At the MACE-MPA-0 (machine-learned potential) level, rhombohedral Cd₂SeSn₂Te₃ in R3m, No. 160 (remark: without LO-TO splitting) shows a top zone-centre optical mode of 133 1/cm.
According to EAM (force field), tetragonal AlTi₂Zr₃ in P4/mmm, No. 123 (remark: without LO-TO splitting) has a top zone-centre optical mode of 247 1/cm.
According to SevenNet-0+D3(BJ) (machine-learned potential), pyrophyllite dehydroxylate (Al₂O₁₁Si₄) ((001) in-plane biaxial strain of +2.25%) (remark: without LO-TO splitting) has a top zone-centre optical mode of 1049 1/cm.
At the PBEsol level, trigonal HgTe₃Zn₂ in P3m1, No. 156 ([11̄00], [112̄0] shear strain component = +2.4%) (remark: without LO-TO splitting) shows a top zone-centre optical mode of 185 1/cm.
According to r²SCAN, Sr2SeF2 in I4/mmm (remark: without LO-TO splitting) has a top zone-centre optical mode of 320 1/cm.
At the PBEsol level, orthorhombic AlCo₃W₂ in Cmmm, No. 65 (-3.6% equibiaxial strain in (001), other strain components zero) (remark: without LO-TO splitting) shows a top zone-centre optical mode of 494 1/cm.
At the PBEsol level, RbKCsRhH6 in P3m1 (remark: without LO-TO splitting) shows a top zone-centre optical mode of 1827 1/cm.
At the HSE06 level, tetragonal Ga₂LaPdSi in I4mm, No. 107 (remark: without LO-TO splitting) shows a top zone-centre optical mode of 330 1/cm.
According to PET-MAD-S 1.6 (machine-learned potential), Cu2Zn3 in R-3m (remark: without LO-TO splitting) has a top zone-centre optical mode of 200 1/cm.
According to PBEsol, tetragonal Br₅ClCs₂Li₄ in I4̄2m, No. 121 (pressure: 0.5 GPa) (remark: without LO-TO splitting) has a top zone-centre optical mode of 389 1/cm.
According to LDA, trigonal vanadium ditelluride (VTe₂) in P3̄m1, No. 164 ([11̄00], [0001] shear strain component = +3.6%) (remark: without LO-TO splitting) has a top zone-centre optical mode of 292 1/cm.
At the HSE06 level, cubic AuMgTiZn in F4̄3m, No. 216 (remark: without LO-TO splitting) shows a top zone-centre optical mode of 269 1/cm.
At the HSE06 level, chalcopyrite copper aluminum ditelluride (remark: without LO-TO splitting) shows a top zone-centre optical mode of 325 1/cm.
At the PET-MAD-S 1.6 (machine-learned potential) level, MAX-phase niobium gallium carbide ((112̄0) in-plane biaxial strain of -1.2%) (remark: without LO-TO splitting) shows a top zone-centre optical mode of 623 1/cm.
According to PET-MAD-S 1.6 (machine-learned potential), tetragonal iridium disulfide (IrS₂) in P4₂/mnm, No. 136 (remark: without LO-TO splitting) has a top zone-centre optical mode of 489 1/cm.
According to r²SCAN, ScSbV2O8 in P2 (remark: without LO-TO splitting) has a top zone-centre optical mode of 939 1/cm.